Simulation summary

Calculations on polar orthorhombic (Pca21) ZrO2 with La on 3.12% of the cation sites, Y on 3.12% of the cation sites and compensating vacancies on 1.56% of the O sites (stress-free, one quasi-random Zr30LaYO63 cell, uniform polarization reversal with the polar and spacer layers swapping roles) with DFT (PBEsol) (remark: not checked against measurements) yield an energy barrier to polarisation reversal, ΔEb of 36.9 meV per formula unit, an energy of the polarization-reversed state with respect to the starting state, for a fixed dopant arrangement of 17.5 meV per formula unit and a spontaneous polarization Ps (half the switched charge along c) of 48.0 μC cm⁻².
With r²SCAN+rVV10, we obtain for Si-substituted Pca2₁ HfO2, 6.25% of cation sites ((111) film, +1% biaxial strain, Hf30Si2O64 SQS cell, homogeneous polarization switching with polar and spacer layers interchanged) (remark: not checked against measurements) an energy barrier to polarisation reversal, ΔEb of 29.6 meV per formula unit, an energy of the polarization-reversed state with respect to the starting state, for a fixed dopant arrangement of 0.0 meV per formula unit, a spontaneous polarization Ps (half the switched charge along c) of 37.4 μC cm⁻² and an out-of-plane spontaneous polarization of 21.6 μC cm⁻².
Calculations on polar orthorhombic (Pca21) ZrO2 with Mg on 3.12% of the cation sites and compensating vacancies on 1.56% of the O sites ((111) film at 0% biaxial strain, one quasi-random Zr31MgO63 cell, uniform polarization reversal with oxygen crossing the cation planes, through Pbcm) with HSE06 on r²SCAN+rVV10 geometries (remark: not checked against measurements) yield an energy barrier to polarisation reversal, ΔEb of 156.7 meV per formula unit.
With r2SCAN meta-GGA, we obtain for wurtzite AlN with Y on 16.7% of the cation sites ((0001) film at -3% biaxial strain, one quasi-random Al40Y8N48 cell, uniform polarization reversal through the layered hexagonal structure) (remark: not checked against measurements) an energy barrier to polarisation reversal, ΔEb of 564.4 meV per formula unit and an energy of the polarization-reversed state with respect to the starting state, for a fixed dopant arrangement of 7.9 meV per formula unit.
Calculations on Ce-substituted Pca2₁ Hf0.5Zr0.5O2, 25% of cation sites (zero stress, one Hf12Zr12Ce8O64 SQS supercell, coherent switching, oxygen moving across the cation planes, Pbcm pathway) with DFT (PBEsol) (remark: not checked against measurements) yield an energy barrier to polarisation reversal, ΔEb of 144.6 meV per formula unit, an energy of the polarization-reversed state with respect to the starting state, for a fixed dopant arrangement of 1.9 meV per formula unit and a spontaneous polarization Ps (half the switched charge along c) of 78.0 μC cm⁻².
Calculations on lanthanum- and germanium-doped Pca2_1 Hf0.5Zr0.5O2 with the two dopants on 6.25% and 3.12% of the cation sites respectively and 1.56% of the O sites vacant for charge compensation (zero stress, one Zr15Hf14La2GeO63 SQS supercell, coherent switching, oxygen moving across the cation planes, Pbcm pathway) with DFT-LDA (remark: not checked against measurements) yield an energy barrier to polarisation reversal, ΔEb of 137.3 meV per formula unit, an energy of the polarization-reversed state with respect to the starting state, for a fixed dopant arrangement of 29.9 meV per formula unit and a spontaneous polarization Ps (half the switched charge along c) of 69.4 μC cm⁻².
With r²SCAN+rVV10, we obtain for Si-doped wurtzite Al0.75Sc0.25N with Si on 6.25% of cation sites and charge-compensating vacancies on 2.08% of cation sites (cell relaxed to zero stress, single Al32Sc12Si3N48 SQS, all units switched together via the layered hexagonal phase) (remark: not checked against measurements) an energy barrier to polarisation reversal, ΔEb of 137.8 meV per formula unit, an energy of the polarization-reversed state with respect to the starting state, for a fixed dopant arrangement of -0.8 meV per formula unit and a spontaneous polarization Ps (half the switched charge along c) of 116.7 μC cm⁻².
Calculations on polar Pca2₁ ZrO2 with cation-site fractions of 3.12% Sc and 3.12% Nb (zero stress, one Zr30ScNbO64 SQS supercell, coherent switching, oxygen moving across the cation planes, Pbcm pathway) with DFT-LDA (remark: not checked against measurements) yield an energy barrier to polarisation reversal, ΔEb of 129.4 meV per formula unit, an energy of the polarization-reversed state with respect to the starting state, for a fixed dopant arrangement of -0.1 meV per formula unit and a spontaneous polarization Ps (half the switched charge along c) of 66.3 μC cm⁻².
With DFT (PBEsol), we obtain for polar orthorhombic (Pca21) Hf0.5Zr0.5O2 with Mg on 3.12% of the cation sites and compensating vacancies on 1.56% of the O sites (stress-free, one quasi-random Zr16Hf15MgO63 cell, uniform polarization reversal with oxygen crossing the cation planes, through Pbcm) (remark: not checked against measurements) an energy barrier to polarisation reversal, ΔEb of 146.1 meV per formula unit, an energy of the polarization-reversed state with respect to the starting state, for a fixed dopant arrangement of 0.6 meV per formula unit and a spontaneous polarization Ps (half the switched charge along c) of 66.0 μC cm⁻².
Calculations on Ge-substituted Pca2₁ ZrO2, 6.25% of cation sites ((001) film, -2% biaxial strain, Zr30Ge2O64 SQS cell, homogeneous polarization switching with polar and spacer layers interchanged) with HSE06 on r²SCAN+rVV10 geometries (remark: not checked against measurements) yield an energy barrier to polarisation reversal, ΔEb of 20.2 meV per formula unit.
With HSE06 on r²SCAN+rVV10 geometries, we obtain for the noncentrosymmetric orthorhombic Pca2₁ polymorph of HfO2 ((111) layer, +3% biaxial strain, lowest polarization-inversion path found with no constraint on the path, 32 formula units) (remark: not checked against measurements) an energy barrier to polarisation reversal, ΔEb of 33.5 meV per formula unit.
Calculations on lanthanum- and gallium-doped Pca2_1 Hf0.5Zr0.5O2 with the two dopants on 3.12% and 3.12% of the cation sites respectively and 1.56% of the O sites vacant for charge compensation (zero stress, single Hf15Zr15LaGaO63 SQS, lowest-energy unconstrained switching path found, 32 f.u. reversed) with r²SCAN+rVV10 (remark: not checked against measurements; the saddle is unconfirmed) yield an energy barrier to polarisation reversal, ΔEb of 32.5 meV per formula unit.